First-principles data

Q: What does transition-state theory on rev-vdW-DF2//r2SCAN+rVV10 give for the reaction C5H7O2* + H* → Hacac at a full inhibitor layer of acetylacetone (enol) (bound by Hacac + OH* → C5H7O2* + H2O; 3.1 per nm²) on amorphous Ta2O5 with 4.7 OH per nm² (1.27 nm² cell) (remark: r2SCAN+rVV10 missed its lab check on layers' densities and losses; a higher saddle may lie on the way; one patch of a glass that a learned potential made; other bonds change too; the slab has a lower form)?
A: The Arrhenius activation energy for the forward reaction (250 °C) is 1.02 eV and the base-10 logarithm of the forward rate constant in s⁻¹ at 250 °C is 3.5.

Q: What does transition-state theory on ωB97M(2)//PBE0-D3(BJ) give for the gas-phase reaction Co(MeCp)(cod) + H2 → CoH(cod) + MeCpH (cod: 1,5-cyclooctadiene) (remark: not checked against measurements; the saddle lies below the separated products; far from the other functionals; a ground state's spin is unsure; the products need a change of spin; oxidative addition wasn't searched)?
A: The log10 of the reaction frequency per molecule (s⁻¹) in 100 Pa of co-reactant at 200 °C is -32.3, the log10 of the reaction frequency per molecule (s⁻¹) in 100 Pa of co-reactant at 300 °C is -24.5 and the log10 of the reaction frequency per molecule (s⁻¹) in 100 Pa of co-reactant at 400 °C is -20.0.

Q: What does r2SCAN+rVV10//rev-vdW-DF2 give for the CH2C(N)NH adsorbate on the Ni/Si-terminated NiSi(111) facet (remark: the same calculation in rev-vdW-DF2 missed its lab check)?
A: The formation energy relative to CH4(g), NH3(g) and H2(g) is 1.58 eV.

Task: estimate the r2SCAN+rVV10 result for an inhibitor layer of pinacolborane (bound by HBpin → BC6H12O2* + ½ H2) on bare Mo(110) (1.54 nm² cell, 0.7 molecules per nm²) (remark: this form may be reached only by further steps).
Answer: surface work function 3.87 eV

Q: What does HSE06 ΔSCF give for an O atom (bonded to 2 Al at 1.82 to 1.90 Å and 1 Ga at 1.90 Å; 1.0 Å into the amorphous Al2O3 from the interface at the Ga face (0001) of GaN) in a stack of Al2O3/GaN(0001) (remark: atoms' shifts narrowly missed their lab check; one small model of the interface; the glass has partly ordered)?
A: The O 1s binding energy shift relative to the average inside the amorphous Al2O3 is -0.49 eV.

Q: What does ωB97M(2)//PBE0-D3(BJ) give for the gas-phase reaction Sc(OEt)3 → Sc(OEt)2 + OEt (remark: not checked against measurements)?
A: The enthalpy of bond dissociation at 298 K is 467.4 kJ/mol.

Q: What does r2SCAN+rVV10 give for (2,4-dimethylpentadienyl)(ethylcyclopentadienyl)ruthenium adsorbed on amorphous Al2O3 with 7.2 OH per nm² (coverage 0.90 per nm², intact) (remark: not checked against measurements; one small patch, and a learned potential made the glass; the surface is metastable, as it has a lower form)?
A: The adsorption energy E_ads (negative = exothermic) is -1.30 eV.

Q: What does r2SCAN+rVV10 give for an isolated W atom on unsupported graphene with a divacancy whose rim has 4 C sites occupied by O (as adsorbed)?
A: The Bader charge on the W atom is 1.48 e, the Hirshfeld-partitioned spin magnetization on W is 2.28 μB, the total magnetisation is 4 μB, the shortest tungsten–oxygen distance is 1.93 Å and the shortest tungsten–carbon distance is 1.98 Å.

Task: estimate the harmonic transition-state theory on optB88-vdW//rev-vdW-DF2 result for the reaction CuCl* → Cu* + Cl* on Al-terminated θ-CuAl2(001) precovered with 21.9 Cu per nm² (surface cell area 1.46 nm²) (remark: the same calculation in rev-vdW-DF2 missed its lab check on clean surfaces' barriers; the surface itself rearranges; the layer rearranges into a lower form than its reference; the layer has a lower arrangement that the search missed; the layer is metastable; no saddle was found on the path; may be too fast, as any rise to the separated fragments isn't counted; a reactant or product has no intact minimum).
Answer: 300 °C reverse rate constant per site at unit coverages, log10(k/s⁻¹) 13.1

Task: estimate the r2SCAN + spin-orbit coupling result for niobium indium carbide MAX phase (cell and coordinates from the r²SCAN meta-GGA).
Answer: a-axis ρ₀λ figure of merit in the constant-mean-free-path approximation 12.9 ×10⁻¹⁶ Ω m², product of bulk resistivity and electron mean free path for current along c, with constant mean free path 22.5 ×10⁻¹⁶ Ω m² and resistivity × mean free path (constant MFP, based on direction-averaged conductivity) 15.0 ×10⁻¹⁶ Ω m²

Task: estimate the DD-RSH-CAM result for interstitial Cr in trigonal Te (space group P3121) (remark: an unsure finite-size correction; a lower state may be missing; spin-orbit coupling matters here, and is left out; less sure for a partly filled d or f shell; a charge may not be stable; this method missed its lab check).
Answer: (2+/+) CTL above the VBM 0.15 eV and (2+/+) CTL below the CBM 0.29 eV

Task: estimate the rev-vdW-DF2//r2SCAN+rVV10 result for the reaction Ga* + 3 F* + 3 SiCl4(g) → Ga vacancy + GaCl3(g) + 3 SiFCl3(g) at a top Ga atom (originally bonded to 3 F and 2 O) on fluorinated beta-Ga2O3(010), 11.6 F/nm² (1.37 nm² surface cell) (remark: r2SCAN+rVV10 missed its lab check on which materials etch; the surface is metastable, as it has a lower form).
Answer: overall reaction energy per atom removed 1.43 eV

Task: estimate the r2SCAN-D4//ωB97X-D3(BJ) result for the gas-phase dissociative ionization e⁻ + TeH(NMe2) → TeH⁺ + NMe2 + 2 e⁻ (remark: not checked against measurements).
Answer: 0 K thermochemical threshold energy 10.50 eV

Q: What does ωB97M(2)//PBE0-D3(BJ) give for the gas-phase reaction In(CF3)Cl2 → In(CF3)Cl + Cl (remark: not checked against measurements)?
A: The enthalpy of bond dissociation at 298 K is 368.6 kJ/mol.

Task: estimate the harmonic transition-state theory on optB88-vdW//rev-vdW-DF2 result for the reaction Co(PF3)3* → Co(PF3)2* + PF3* on Si-terminated CoSi2(111) (remark: the same calculation in rev-vdW-DF2 missed its lab check on barriers; no saddle, as the path falls straight to the products).
Answer: log10 k_f(200 °C) in s⁻¹ 7.4, log10 k_f(300 °C) in s⁻¹ 8.3, log10 k_f(400 °C) in s⁻¹ 8.9 and 300 °C reverse rate constant per site at unit coverages, log10(k/s⁻¹) 1.1

Q: What does RPBE//rev-vdW-DF2 give for chd adsorbed on Si-terminated tetragonal WSi2(112) (chd: 1,3-cyclohexadiene) (remark: the same calculation in rev-vdW-DF2 missed its lab check on binding energies)?
A: The adsorption free energy in the harmonic approximation at 200 °C and 10 Pa is 0.45 eV, the adsorption free energy in the harmonic approximation at 300 °C and 10 Pa is 0.73 eV and the adsorption free energy in the harmonic approximation at 400 °C and 10 Pa is 1.02 eV.

Q: What does scalar-relativistic MP2 give for an isolated neutral F–Te atom pair (lowest-lying state found, measured from the free-atom dissociation limit) (remark: not checked against measurements)?
A: The interaction energy at a separation of 0.5 Å is 926.1 eV, the interaction energy at a separation of 0.6 Å is 523.1 eV, the interaction energy at a separation of 0.7 Å is 315.1 eV, the interaction energy at a separation of 0.8 Å is 198.3 eV, the interaction energy at a separation of 0.9 Å is 124.5 eV and the interaction energy at a separation of 1 Å is 74.71 eV.

Task: estimate the PBEsol result for Fe at the Co position (Fe(Co)) in B20 cobalt monosilicide (remark: not checked against measurements).
Answer: V_rel 0.4 Å3, local moment of the impurity atom 0.0 μB, defect-induced magnetic moment change ΔM 0.0 μB, formation energy sensitivity to equibiaxial tensile strain in the (001) plane, ∂E_form/∂ε -8 meV/% and slope of defect formation energy vs. axial tensile strain, uniaxial stress in the [100] direction -3 meV/%

Task: estimate the r2SCAN result for a Ga atom (neighbours O at 1.84, 1.87, 1.88 and 1.90 Å; nearest metal Zn at 3.21 Å; 4.65 Å from the defect) at an O vacancy (charge +1; the missing O was bonded to 1 In, 1 Ga and 1 Zn; nearest metals Ga at 1.9 Å, In at 2.1 Å, Zn at 2.7 Å, Zn at 2.8 Å and Zn at 3.4 Å) in low-density a-InGaZnO4 (ρ = 5.53 g/cm³) (remark: not checked against measurements; a learned potential made the glass; it may ionize in a larger cell; this method's Ga and In couplings were 30 to 70% too small in two measured radicals; the isotropic part lacks core polarization; this form is never the stable one in HSE06).
Answer: isotropic average Tr(A)/3 of the ⁶⁹Ga hyperfine tensor 85.8 MHz, ⁶⁹Ga hyperfine tensor eigenvalue closest to zero 83.7 MHz, ⁶⁹Ga hyperfine principal value (intermediate in magnitude) 83.9 MHz and ⁶⁹Ga hyperfine tensor eigenvalue of greatest magnitude 89.8 MHz

Task: estimate the r2SCAN+rVV10 result for the band of the bend of OH bonded to Si (mixed with the Si-O stretch of OH bonded to Si; motion of the slab's own bonds; the higher in wavenumber of 2 such; one mode per cell) at the reacting site after the step O-HfCl3* + H2O → O-HfCl2(OH)* + HCl (earlier: HfCl4 binds at O-H and loses Cl as HCl) on Q³ α-cristobalite SiO2(101) surface (4.9 SiOH nm⁻²) (cell area 1.6 nm²) (remark: such values missed their lab check in r2SCAN+rVV10; the product may have lower forms).
Answer: harmonic vibrational wavenumber ν̃ 999 cm^-1

Task: estimate the B2GP-PLYP-D3(BJ)//ωB97X-D3(BJ) result for the gas-phase EI fragmentation pathway SI2 + e⁻ → SI + I⁺ + 2e⁻ (remark: not checked against measurements).
Answer: 0 K thermochemical threshold energy 11.82 eV

Task: estimate the r2SCAN+rVV10//rev-vdW-DF2 result for the surface reaction CH3CCHC_ads → CH2CCHC_ads + H_ads on IrAl(110), Al/Ir termination (remark: not checked against measurements).
Answer: surface reaction energy ΔE, each adsorbate in its own cell -0.18 eV

Task: estimate the ωB97X-D3(BJ) result for the insertion channel of the gas-phase SiH2 + GeH4 reaction leading to GeH3SiH3.
Answer: Hirshfeld charge at the Ge center of the product 0.17 e and Hirshfeld charge at the Si center of the product 0.21 e

Task: estimate the rev-vdW-DF2 result for OH* on Al/Co-terminated CoAl(110) (surface cell area 0.91 nm²) (remark: not checked against measurements; the surface itself rearranges; at best metastable in rev-vdW-DF2).
Answer: E_f per adsorbate at 15.4 nm⁻² (average, referenced to H2O(g) and H2(g)) -0.79 eV

Q: What does r2SCAN give for Co at the Σ5 (310)[001] symmetric tilt grain boundary in bcc Nb (one solute atom per 0.86 nm²) (remark: not checked against measurements; the two sides sheared, so it depends on the coverage)?
A: The ΔE_seg,FS from substitutional bulk Nb, solute in as-cleaved position, negative if bound is 0.05 eV.

Task: estimate the r2SCAN on HSE06 geometries result for a pair made of Al at the Zn position and a vacancy on the Zn sublattice (Al(Zn)–V(Zn)) in wurtzite zinc oxide (charge 0, spin 1/2, about C1 symmetry, nucleus: Zn with 4 O at 1.94 to 2.00 Å, 2.0 Å from the atom with the most spin) (remark: the isotropic part lacks core polarization).
Answer: a_iso(⁶⁷Zn) -19.3 MHz and ⁶⁷Zn dipolar hyperfine coupling T (A∥ = a_iso + 2T) -2.23 MHz

Q: What does r2SCAN-D4//PBE0-D3(BJ) give for the gas-phase reaction MoO2I2 → MoO2I + I (remark: not checked against measurements)?
A: The Δ_rH(298 K) is 292.5 kJ/mol.

Q: What does detailed balance with unit sticking on optB88-vdW//rev-vdW-DF2 give for CH2CCH2 bound to the (001) face of β-Mo2N terminated by both molybdenum and nitrogen (remark: the same calculation in rev-vdW-DF2 missed its lab check on binding energies)?
A: The desorption rate constant at 200 °C, log10(k/s⁻¹) is -12.4, the desorption rate constant at 300 °C, log10(k/s⁻¹) is -7.1 and the desorption rate constant at 400 °C, log10(k/s⁻¹) is -3.4.

Task: estimate the harmonic transition-state theory on RPBE//rev-vdW-DF2 result for the reaction Al(CH3)2(Cp)* → Al(CH3)(Cp)* + CH3* on Al/Rh-terminated RhAl(110).
Answer: log10 k_f(200 °C) in s⁻¹ 11.3, log10 k_f(300 °C) in s⁻¹ 11.6, log10 k_f(400 °C) in s⁻¹ 11.8, 300 °C reverse rate constant per site at unit coverages, log10(k/s⁻¹) 8.9 and log10 of the reactive sticking coefficient at 300 °C -4.6

Q: What does ωB97M-V//r2SCAN+rVV10 give for the reaction OH* + aniline → NHPh* + H2O (surface group's replacement) on hydroxylated bixbyite Y2O3(111), with 3.1 bridging OH per nm² (1.94 nm² cell) (remark: not checked against measurements)?
A: The E_ads of the unreacted molecule (negative = bound) is -1.47 eV and the reaction energy from separated reactants to separated products, best site found is 0.16 eV.

Q: What does r2SCAN-D4//ωB97X-D3(BJ) give for the gas-phase ion-pair formation e⁻ + Rh(cod) → Rh⁻ + cod⁺ + e⁻ (cod: 1,5-cyclooctadiene) (remark: not checked against measurements; an atom's spin-orbit lowering may be too small)?
A: The 0 K thermochemical threshold energy is 10.38 eV.

Q: What does r2SCAN+rVV10 give for the etch step COF2(g) → COF (on 1 O and 1 Ti) + F (on 1 Ti) (COF2 breaking its C-F bond) on clean anatase TiO2(101) surface (1.16 nm² surface cell) (remark: not checked against measurements; the path starts from an adduct; the saddle covers only a later part of the step)?
A: The activation energy from the adsorbed state is 0.29 eV, the saddle-point energy relative to the separated-reactant asymptote is -0.40 eV and the ΔE‡_overall (maximum of E_j − E_i with state j after state i) is 0.29 eV.